Calculated properties

## Al-Sb bond breaking by HCl(aq) in AlSb modeled as an AlCl2(H2O)-SbH2 cluster, 3 additional explicit water molecules, 1 M preassociated etchant, direct pathway without adduct formation
LC-ωPBE-D3(BJ)/SMD//B3LYP-D4 results
remark: this method missed its lab check; the metal has fewer neighbors than in many solids, so may react far more easily than its film; the metal may hold too few waters; ωB97M-V's barriers on metals are below measured ones
effective activation Gibbs energy at 25 °C (maximum rise above the lowest preceding minimum, reactants included): 56.7 kJ/mol
log10 of the Eyring rate constant per bond (s⁻¹) at 25 °C and 1 M preassociated etchant: 2.9

## zinc-blende Si0.5Ge0.5, pair made of the H interstitial and substitutional C on the Si site, an ordered alloy, charge 0, C3v symmetry, local vibrational mode: the highest of 4, mainly a stretch of C-H
r²SCAN results
1D anharmonic fundamental frequency along this mode: 2418 cm-1
anharmonic first-overtone frequency: 4455 cm-1
ν_anh(0→1) with D replacing H: 1840 cm-1
anharmonic H/D frequency ratio: 1.315
percentage change in wavenumber from harmonic to anharmonic: -10.9 %

## fourth transition state in the aqueous cleavage of the Si-O bond of SiF3-OSiH3 (a cluster model of SiO2) by water (helped by acetic acid), 3 further explicit waters, etchant at 1 mol/L, associative path; at this point: Si-O breaks
ωB97M-V/SMD//B3LYP-D4 results
Si–O(leaving group) Wiberg bond index: 0.04
partial charge on the central Si from IAO population analysis: 2.02 e
intrinsic atomic orbital (IAO) charge of the departing oxygen: -0.91 e

## indium zinc oxide (amorphous, 2 In per 1 Zn), In atom (neighbours O at 2.08, 2.14, 2.14, 2.19, 2.26 and 2.33 Å; nearest metal Zn at 3.04 Å; 3.87 Å from the defect) at an O vacancy with one H 3.1 Å away (charge 0; as H on metal; the missing O was bonded to 3 In and 1 Zn; the metals nearest to the vacant site are In at 1.8 Å, In at 2.2 Å, In at 2.2 Å, In at 3.4 Å and In at 3.5 Å)
LAK on r2SCAN geometries results
remark: not checked against measurements; a learned potential made the glass; the structure isn't a minimum in HSE06; the isotropic part lacks core polarization; this form is never the stable one in HSE06
isotropic hyperfine constant A_iso of ¹¹⁵In: -35.6 MHz
principal hyperfine parameter Aii of ¹¹⁵In (smallest in magnitude): -35.0 MHz
¹¹⁵In HFCC (intermediate-magnitude principal component): -35.5 MHz
strongest principal hyperfine coupling to the indium-115 nucleus: -36.3 MHz

## individual Pb atom on a free-standing 1H-MoSe2 membrane with a single-atom Mo vacancy
RPBE on r2SCAN+rVV10 geometries results
remark: not checked against measurements; leaving the opening costs more
through-sheet diffusion barrier from the deepest site: 1.14 eV

## layered hexagonal AlN alloyed with Ca and Zr (8.33% and 8.33% of the cation sublattice, respectively), flat layers imposed, in-plane cell vectors of the wurtzite phase's (0001) plane scaled by +2% biaxial strain, one special quasi-random Al40Ca4Zr4N48 cell
LDA results
remark: not checked against measurements
ΔE relative to the wurtzite film: 196.0 meV per formula unit

## Al1 Ni3 (Pm-3m, no. 221), ordered fcc (L1_2), tensile axis ∥ [110], σij = 0 except for the axial component
RPBE results
true axial stress σt under 10% tensile strain: 8.63 GPa

## acid ionization of [Ce(H3SiO4)(H2O)7]³⁺ in water to H⁺ and the conjugate base [Ce(H3SiO4)(OH)(H2O)6]²⁺, ligand, in any protonation state: silicate
LC-ωPBE-D3(BJ)/SMD//B3LYP-D4 with no outer waters and a literature proton hydration energy results
remark: the same calculation in ωB97M-V/SMD missed its lab check; the method's mean absolute error on like measurements is 4.1 log units
pK_a at 25 °C: -1.6